DFT results

compound, system, functional, remark, result
[RuF2(OH)2(H2O)2] in water, "octahedral triplet, two unpaired electrons", B3LYP-D4/C-PCM with no outer waters, -, O-H bond length of the most positive H 0.973 Å; zero-point energy 217.3 kJ/mol; coordination number of Ru 6
InAs (indium monoarsenide), "N_As, neutral charge state", PBEsol (partly with r²SCAN force constants) + T-matrix, not checked against measurements; the host's gap nearly or wholly closes in this functional, resonant phonon-scattering frequency 2.4 THz
Ti(CH3CH(CH3)OH)(CH3CH(CH3)O)N adsorbed on N/Ti-terminated TiN(100), -, RPBE//rev-vdW-DF2, the same calculation in rev-vdW-DF2 missed its lab check, "formation energy (against Ti(s), CH4(g), H2O(g), NH3(g) and H2(g)) 4.21 eV"
Ga2O3 (amorphous), "O atom (neighbours Ga at 1.86 Å (which has 5 O), Ga at 1.90 Å (5 O), Ga at 1.91 Å (4 O)), pristine, quenched model 1", LAK ΔSCF on r²SCAN geometries, not checked against measurements; a learned potential made the glass, core-level O 1s binding-energy shift (relative to its element's mean in the defect-free film) -0.10 eV
non-crystalline In–Ga–Zn oxide with [In]:[Ga]:[Zn] = 2:1:1, "O atom (bonded to 2 In and 1 Ga; 2.56 Å from the defect) at interstitial H (charge +1; as a hydroxyl; nearest metals In at 2.7 Å, In at 2.7 Å, In at 2.8 Å, In at 3.2 Å and Ga at 3.4 Å)", r2SCAN, such values missed their lab check; a learned potential made the glass, quadrupole coupling C_Q of ¹⁷O 5.05 MHz; field-gradient asymmetry η 0.37
"monoclinic β polymorph of Ga2O3 (C2/m) with Ga-site Hf doping (site fraction 4.17%, dopant density 1.6×10²¹/cm³)", "ordered neutral dopants, site CN = 6 (O neighbors), undoped-host lattice (r2SCAN), site sym. m, w/o SOC", TASK on r²SCAN geometries, not checked against measurements, number of free electrons per dopant 1
"InGaZnO4 (amorphous, low density, 5.24 g/cm³)", "O atom (bonded to 2 In and 1 Zn; 3.53 Å from the defect) at an O vacancy holding one H (charge -1; as H on metal; the missing O was bonded to 1 In, 1 Ga and 1 Zn; nearest metals Zn at 1.6 Å, Ga at 2.1 Å, In at 2.7 Å, In at 3.6 Å and In at 3.7 Å)", LAK on r²SCAN geometries, "such values missed their lab check; a learned potential made the glass; metals trap two of the electrons, and in HSE06 such forms are almost never as stable as charge +1; includes a lasting rearrangement of the glass", quadrupole coupling C_Q of ¹⁷O 4.20 MHz
"P-O acid hydrolysis in PO(OH)2-OSi(OH)3 (cluster model of PSG, etchant: H3O⁺, solvent: water)", "3 additional explicit H₂O, etchant at 1 mol L⁻¹, associative reaction path", ωB97M-V/C-PCM//B3LYP-D4, "this method missed its lab check; in ωB97M-V/SMD it lies below a neighboring minimum, so is no barrier from that side; probably too high, as the hydronium must stay beside the bond", "Gibbs energy of the first transition state relative to the separated reactants (P-O forms and H transfer, 25 °C) 106.8 kJ/mol"
β-ZrF4 (100) surface, "reaction ZrI3* + F* → Zr vacancy + ZrFI3(g) at a top Zr atom (originally bonded to 6 F), cell area 1.54 nm²", rev-vdW-DF2//r²SCAN+rVV10, not checked against measurements, desorption energy of the etch product 1.30 eV
gas-phase ion-pair formation e⁻ + ZnMe(CH2SiMe3) → Zn(CH2SiMe3)⁺ + CH3⁻ + e⁻, -, B2GP-PLYP-D3(BJ)//ωB97X-D3(BJ), not checked against measurements, thermochemical threshold energy at 0 K 9.99 eV
reaction SiIN(CH3)2* → N(CH3)2* + SiI* on Si/Ti-terminated C54-TiSi2(131) (axes a < b < c), -, rev-vdW-DF2, not checked against measurements; a bond is so stretched that an adsorbate may be little more than its pieces; the surface itself rearranges, reaction energy (each species adsorbed separately) 0.89 eV
amorphous indium-gallium oxide (1:1 In:Ga), "In atom (neighbours O at 2.05, 2.15, 2.17, 2.21 and 2.21 Å; nearest metal Ga at 2.96 Å; 4.2 Å from the defect) at an O vacancy (charge +1; the missing O was bonded to 2 In and 1 Ga; nearest metals In at 2.0 Å, In at 3.0 Å, Ga at 3.1 Å, Ga at 3.2 Å and Ga at 3.3 Å)", LAK on r²SCAN geometries, not checked against measurements; a learned potential made the glass; the isotropic part lacks core polarization; this form is never the stable one in HSE06, isotropic ¹¹⁵In hyperfine coupling 58.4 MHz; principal ¹¹⁵In hyperfine value (smallest in size) 56.6 MHz; principal ¹¹⁵In hyperfine value (middle in size) 56.7 MHz; principal ¹¹⁵In hyperfine value (largest in size) 61.8 MHz